fluorinated monoclinic HfO2(-111), with 18.3 F per nm², surface F atom (bonded to 2 Hf; 3.1 Å below the adsorbate-free surface's top heavy atom) beside intact adsorbed TaCl5, coverage 0.76 per nm² / PBEsol ΔSCF on r2SCAN+rVV10 geometries (remark: its lab check passed, but had no case like this; the surface is metastable, as it has a lower form; partly dissociated, with a bond stretched by over 18%; a bond of the surface opens) / binding energy E$_b$ of the fluorine 1s level with respect to the vacuum level of the surface without adsorbates (calibrated to one measured line) 693.14 eV
interstitial hydrogen in amorphous indium aluminum zinc oxide (In:Al:Zn = 3:1:2) / HSE06 (relaxed in HSE06) (remark: a learned potential made the glass; probably too shallow; leaves out levels buried in the valence band) / σ$_{sites}$ of the occupied KS H level, charge -1 0.19 eV
Al(N(CH3)2)2(acac) adsorbed on Al/Cu-terminated θ-CuAl2(101), acac: acetylacetonate / rev-vdW-DF2 / longest Al-N bond length in the adsorbate 2.10 angstrom / longest C-N bond length in the adsorbate 1.49 angstrom
transition state for the abstraction channel leading to Sn(CH$_2$)(CH$_3$)$_3$ + CHF$_3$ in the gas-phase reaction of Sn(CH$_3$)$_4$ with CF$_3$, on the S = 1/2 spin surface / ωB97X-D3(BJ) / magnitude of ν$_{imag}$ 1797 cm-1 / Hirshfeld fragment charge (first reactant) 0.05 e / net spin population on the first reactant fragment 0.51
GeO$_2$/Ge(001) interface, Ge atom (bonded to 3 Ge at 2.48 to 2.54 Å; 4.7 Å from the defect's centre; 2.1 Å into the Ge from the interface) at interstitial H (charge -1; 5.0 Å into the Ge from the interface) in a stack / HSE06 (remark: one small model of the interface) / ground-state IAO charge of Ge -0.21 e
rhombohedral (R3m) InGaZnO$_4$ in which 4% of the Ga is replaced by Nb ([Nb] = 4.9×10²⁰ cm⁻³), host crystal with unmixed Ga and Zn layers at its undoped r2SCAN lattice constants, regularly spaced neutral dopants on sites with mirror symmetry only, without spin-orbit effects / r²SCAN (remark: the same calculation in HSE06 missed its lab check) / shift of the absorption onset to higher energy on filling the rigid bands of the undoped host with as many electrons 1.141 eV / rigid-band conductivity effective mass of the pure host at the same free-electron density 0.415 mₑ / bare plasma energy for the same number of electrons in the rigid bands of the undoped host 1.81 eV
AlN (aluminum nitride) in F$\bar{4}$3m, decohesion between adjacent (100) planes, interlayer spacing 1.09 Å at the cut, N termination on one face and Al on the other / r²SCAN (remark: not checked against measurements; may depend on the slab's thickness) / ideal work of separation to form two surfaces relaxed with (1×1) periodicity 11.37 J/m² / rigid W$_{sep}$ (both faces together, unrelaxed) 11.72 J/m² / rigid decohesion energy per bond crossing the cleavage plane 3.49 eV
bare Pt(111), F atom (in FN; bonded to N) of reacted NF3 (split into FN (on Pt) and 2 × F (on Pt)), coverage 0.94 per nm² / r2SCAN+rVV10 (remark: other products may be lower) / F–N bond length 1.35 angstrom / height z (z = 0 at the top heavy atom of the adsorbate-free surface) 2.7 angstrom
carbon substituting for oxygen together with added hydrogen near the amorphous SiO$_2$/amorphous InGaZnO$_4$ interface, 2.2 Å into the a-InGaZnO$_4$ from interface 2 / HSE06 (remark: one site in one model; includes a wider rearrangement of the stack; an unsure charge correction; not checked against measurements) / E$_b$(H) at constant q = +3 (vs. free H atom, E$_b$ > 0 means bound) 4.27 eV / E$_b$(H) at constant q = +2 (vs. free H atom, E$_b$ > 0 means bound) 2.16 eV
amorphous oxide with a metal composition of In:Ga:Zn = 3:2:1, O atom (of those within 4 Å) whose 1s level changes most at an O vacancy (charge +2) / LAK with a full core hole on r2SCAN geometries (remark: such values missed their lab check; a learned potential made the glass; some sites aren't minima in HSE06; some sites include a lasting rearrangement of the glass) / averaged shift in the mean absorption energy of the O K edge relative to the same atom without the defect, 3 sites bonded to 3 In -0.11 eV / 4-site average of the K-edge NEXAFS centroid shift for O bonded to 3 In and 1 Ga, with respect to the same atom in the defect-free cell 0.14 eV / averaged shift in the mean absorption energy of the O K edge relative to the same atom without the defect, 3 sites bonded to 4 In 0.06 eV / 3-site average of the K-edge NEXAFS centroid shift for O bonded to 1 In and 2 Ga, with respect to the same atom in the defect-free cell -0.26 eV / shift of the O K-edge absorption centroid relative to the same atom without the defect, mean over the 5 sites bonded to 1 In, 1 Ga and 1 Zn -0.11 eV / shift of the O K-edge absorption centroid relative to the same atom without the defect, mean over the 3 sites bonded to 1 In, 1 Ga and 2 Zn -0.25 eV
a Ga vacancy near the interface of Al2O3 on In0.5Ga0.5As(110), 5.0 Å into the In0.5Ga0.5As from interface 1, the upper (110) face of In0.5Ga0.5As against Al2O3, at a site bonded to 4 As, Fermi level at the VBM of In0.5Ga0.5As, against α-Ga / HSE06 (remark: one site in one model; not converged with the cell's size; a hybrid's energy for a metal is a doubtful reference; not checked against measurements) / ΔE$_f$, charge state -2 3.80 eV
reaction Ir(acac)(CO)2* → Ir(CH3C(O)CC(CH3)O)(CO)2* + H* on Ir(211) precovered with 5.5 H per nm², 1.82 nm² cell, acac: acetylacetonate / optB88-vdW//rev-vdW-DF2 (remark: the same calculation in rev-vdW-DF2 missed its lab check on clean surfaces' barriers; the barrier may be far too high, as the path may not begin at the reactant's lowest pose) / transition-state level on the energy profile, with the gas-phase reactant as zero -1.95 eV / E$_{TS}$(covered) − E$_{TS}$(clean), both relative to the gas phase 1.17 eV